Simulation summary

Crystal; Symmetry; System; Method; Remark; Result
cubic ZrAuIn; F-43m; -; DFT-HSE06; -; lattice thermal conductivity in its best direction at 300 K by the Boltzmann equation in HSE06 13.61 W/(m K)
orthorhombic Cu3TaSe2S2; Cmm2; -; DFT-HSE06; -; lattice thermal conductivity in its best direction at 300 K by the Boltzmann equation in HSE06 4.99 W/(m K)
delafossite CuRhO2; R-3m; -; DFT-HSE06; -; lattice thermal conductivity in its best direction at 300 K by the Boltzmann equation in HSE06 114.13 W/(m K)
Mg2SeS; R-3m; temperature: 300; DFT-HSE06; -; "lattice thermal conductivity in its best direction at 300 K by the Boltzmann equation in HSE06 5.11 W/(m K); mean lattice thermal conductivity with one isotope of each element at 300 K by the Boltzmann equation in HSE06 5.23 W/(m K); share of the heat-carrying phonons' scattering that is by four-phonon collisions at 300 K by the Boltzmann equation in HSE06 12.1 %; free path beyond which half of the heat is carried at 300 K by the Boltzmann equation in HSE06 14.1 nm; lattice thermal conductivity along a at 300 K by the Boltzmann equation in HSE06 5.11 W/(m K); lattice thermal conductivity along b at 300 K by the Boltzmann equation in HSE06 5.11 W/(m K)"
orthorhombic Cs2MnTe2; Ibam; temperature: 300; DFT-HSE06; without scattering by spins; "lattice thermal conductivity in its best direction at 300 K by the Boltzmann equation in HSE06 0.84 W/(m K); mean lattice thermal conductivity with one isotope of each element at 300 K by the Boltzmann equation in HSE06 0.54 W/(m K); lattice thermal conductivity along a at 300 K by the Boltzmann equation in HSE06 0.41 W/(m K); lattice thermal conductivity along b at 300 K by the Boltzmann equation in HSE06 0.37 W/(m K); lattice thermal conductivity along c at 300 K by the Boltzmann equation in HSE06 0.84 W/(m K)"
Cu2InAlSe4; I-4; -; DFT-HSE06; -; lattice thermal conductivity in its best direction at 300 K by the Boltzmann equation in HSE06 5.11 W/(m K)
orthorhombic Mg2InPN4; Pmn2_1; temperature: 300; DFT-HSE06; -; "lattice thermal conductivity in its best direction at 300 K by the Boltzmann equation in HSE06 34.78 W/(m K); mean lattice thermal conductivity with one isotope of each element at 300 K by the Boltzmann equation in HSE06 32.21 W/(m K); share of the heat-carrying phonons' scattering that is by four-phonon collisions at 300 K by the Boltzmann equation in HSE06 2.2 %; free path beyond which half of the heat is carried at 300 K by the Boltzmann equation in HSE06 366.7 nm; lattice thermal conductivity along a at 300 K by the Boltzmann equation in HSE06 34.78 W/(m K); lattice thermal conductivity along b at 300 K by the Boltzmann equation in HSE06 25.75 W/(m K)"
monoclinic IrSb2; P2_1/c; -; DFT-HSE06; -; lattice thermal conductivity in its best direction at 300 K by the Boltzmann equation in HSE06 23.74 W/(m K)
In2Si2O7; P21/c; temperature: 300; DFT-HSE06; -; "lattice thermal conductivity in its best direction at 300 K by the Boltzmann equation in HSE06 7.43 W/(m K); mean lattice thermal conductivity with one isotope of each element at 300 K by the Boltzmann equation in HSE06 6.22 W/(m K); share of the heat-carrying phonons' scattering that is by four-phonon collisions at 300 K by the Boltzmann equation in HSE06 7.1 %; free path beyond which half of the heat is carried at 300 K by the Boltzmann equation in HSE06 42.7 nm; lattice thermal conductivity along a at 300 K by the Boltzmann equation in HSE06 6.86 W/(m K); lattice thermal conductivity along b at 300 K by the Boltzmann equation in HSE06 5.87 W/(m K)"
rhombohedral CdAl4As4Se; R3m; temperature: 300, grain: 1; DFT-HSE06; -; "lattice thermal conductivity in its best direction at 300 K by the Boltzmann equation in HSE06 21.88 W/(m K); mean lattice thermal conductivity with one isotope of each element at 300 K by the Boltzmann equation in HSE06 16.67 W/(m K); share of the heat-carrying phonons' scattering that is by four-phonon collisions at 300 K by the Boltzmann equation in HSE06 14.5 %; free path beyond which half of the heat is carried at 300 K by the Boltzmann equation in HSE06 80.0 nm; lattice thermal conductivity along a at 300 K by the Boltzmann equation in HSE06 21.88 W/(m K); lattice thermal conductivity along b at 300 K by the Boltzmann equation in HSE06 21.88 W/(m K)"
rhombohedral CaVO2; R-3m; temperature: 300; DFT-HSE06; without scattering by spins; "lattice thermal conductivity in its best direction at 300 K by the Boltzmann equation in HSE06 29.78 W/(m K); mean lattice thermal conductivity with one isotope of each element at 300 K by the Boltzmann equation in HSE06 28.43 W/(m K); lattice thermal conductivity along a at 300 K by the Boltzmann equation in HSE06 29.78 W/(m K); lattice thermal conductivity along b at 300 K by the Boltzmann equation in HSE06 29.78 W/(m K); lattice thermal conductivity along c at 300 K by the Boltzmann equation in HSE06 23.81 W/(m K)"
Sc2TiO5; Cmc21; temperature: 300; DFT-HSE06; -; "lattice thermal conductivity in its best direction at 300 K by the Boltzmann equation in HSE06 9.81 W/(m K); mean lattice thermal conductivity with one isotope of each element at 300 K by the Boltzmann equation in HSE06 9.13 W/(m K); share of the heat-carrying phonons' scattering that is by four-phonon collisions at 300 K by the Boltzmann equation in HSE06 7.7 %; free path beyond which half of the heat is carried at 300 K by the Boltzmann equation in HSE06 49.5 nm; lattice thermal conductivity along a at 300 K by the Boltzmann equation in HSE06 9.81 W/(m K); lattice thermal conductivity along b at 300 K by the Boltzmann equation in HSE06 8.00 W/(m K)"
GaGeO3; P-31m; temperature: 300; DFT-HSE06; -; "lattice thermal conductivity in its best direction at 300 K by the Boltzmann equation in HSE06 44.32 W/(m K); mean lattice thermal conductivity with one isotope of each element at 300 K by the Boltzmann equation in HSE06 38.36 W/(m K); share of the heat-carrying phonons' scattering that is by four-phonon collisions at 300 K by the Boltzmann equation in HSE06 2.8 %; free path beyond which half of the heat is carried at 300 K by the Boltzmann equation in HSE06 282.1 nm; lattice thermal conductivity along a at 300 K by the Boltzmann equation in HSE06 44.32 W/(m K); lattice thermal conductivity along b at 300 K by the Boltzmann equation in HSE06 44.32 W/(m K)"
triclinic Na2Se2O7; P-1; temperature: 300; DFT-HSE06; -; "lattice thermal conductivity in its best direction at 300 K by the Boltzmann equation in HSE06 1.04 W/(m K); mean lattice thermal conductivity with one isotope of each element at 300 K by the Boltzmann equation in HSE06 0.85 W/(m K); share of the heat-carrying phonons' scattering that is by four-phonon collisions at 300 K by the Boltzmann equation in HSE06 29.4 %; free path beyond which half of the heat is carried at 300 K by the Boltzmann equation in HSE06 5.5 nm; lattice thermal conductivity along a at 300 K by the Boltzmann equation in HSE06 0.66 W/(m K); lattice thermal conductivity along b at 300 K by the Boltzmann equation in HSE06 0.99 W/(m K)"
triclinic Ge2Te3; P-1; temperature: 300, grain: 20; HSE06+D3; -; "lattice thermal conductivity in its best direction at 300 K by the Boltzmann equation in HSE06 1.62 W/(m K); mean lattice thermal conductivity with one isotope of each element at 300 K by the Boltzmann equation in HSE06 1.13 W/(m K); share of the heat-carrying phonons' scattering that is by four-phonon collisions at 300 K by the Boltzmann equation in HSE06 10.7 %; free path beyond which half of the heat is carried at 300 K by the Boltzmann equation in HSE06 11.4 nm; lattice thermal conductivity along a at 300 K by the Boltzmann equation in HSE06 1.07 W/(m K); lattice thermal conductivity along b at 300 K by the Boltzmann equation in HSE06 1.61 W/(m K)"
MnPd3O6; Cmmm; temperature: 300; DFT-HSE06; without scattering by spins; "lattice thermal conductivity in its best direction at 300 K by the Boltzmann equation in HSE06 31.70 W/(m K); mean lattice thermal conductivity with one isotope of each element at 300 K by the Boltzmann equation in HSE06 26.16 W/(m K); lattice thermal conductivity along a at 300 K by the Boltzmann equation in HSE06 25.36 W/(m K); lattice thermal conductivity along b at 300 K by the Boltzmann equation in HSE06 19.02 W/(m K); lattice thermal conductivity along c at 300 K by the Boltzmann equation in HSE06 31.70 W/(m K)"